Simulation summary

## orthorhombic Er2CuS in Cmcm, No. 63
r²SCAN results
r2SCAN resistivity of a square wire of width 8 nm at room temperature, including any spin-orbit correction: 37.4 μΩ cm
Drude relaxation time at room temperature (r2SCAN, with any spin-orbit correction): 11.4 fs
phonon-limited resistivity at 77 K from the Ziman formula (r2SCAN, including any spin-orbit correction): 6.49 μΩ cm
intraband plasma energy at the r2SCAN level: 3.55 eV
d ln ρ_e-ph/dT at room temperature (r2SCAN, SOC-corrected where applicable): 0.352 % per K
resistivity anisotropy ρ_max/ρ_min (r2SCAN, with any spin-orbit correction): 4.09